Calculations on an Al-for-Ga substitution next to a Li-for-Ga substitution in beta-gallium oxide (charge -1, spin 1/2, on the Ga site with 4 O at a mean 1.84 Å and the Ga site with 6 O at a mean 2.00 Å, about C1 symmetry) with r2SCAN on HSE06 geometries yield a total aluminum spin population of 0.00 electrons, a total gallium spin population of -0.02 electrons, a total lithium spin population of 0.00 electrons and a total oxygen spin population of 1.02 electrons.
With harmonic transition-state theory on r2SCAN+rVV10//rev-vdW-DF2, we obtain for the H-transfer step H2O(ad) + hfac(ad) → OH(ad) + hfacH(ad) on the (100) facet of Ir (Hhfac: hexafluoroacetylacetone (enol), hfac: hexafluoroacetylacetonate) (remark: the same calculation in rev-vdW-DF2 missed its lab check on barriers; a lower minimum lies just before the saddle) a base-10 logarithm of the per-site forward rate constant in s⁻¹ at 200 °C and unit coverages of 9.4, a base-10 logarithm of the per-site forward rate constant in s⁻¹ at 300 °C and unit coverages of 9.6 and a base-10 logarithm of the per-site forward rate constant in s⁻¹ at 400 °C and unit coverages of 9.8.